Computed values

1. Si0.5Ge0.5(100)-(2×1):H with one H per dimer atom, Si atom (in SiH3; bonded to 3 H, and to Si of the surface) of the adsorbed product of the step Si-H* + SiH3(NiPr2) → Si-SiH3* + HNiPr2, at a coverage of 0.82/nm²: r2SCAN+rVV10 (remark: one random arrangement of the alloy; the product may have lower forms) Si–H bond length 1.49 Å, Si–Si_surf bond length 2.33 Å, height above the topmost non-hydrogen atom of the adsorbate-free surface 2.2 Å
2. pristine C54 TiSi2(001), surface Si atom (bonded to H, Si and 4 Ti; level with the adsorbate-free surface's top heavy atom) beside reacted H2Se (split into HSe (on Si and Ti) and H (on Si and Ti)), at a coverage of 0.64/nm²: r2SCAN+rVV10 (remark: the thin slab distorts; the surface is metastable, as it has a lower form; other products may be lower) Si–H bond length 1.62 Å, interatomic distance between bonded Si atoms 2.55 Å, smallest bond length d(Si–Ti) 2.58 Å, max. Si-Ti bond distance 3.03 Å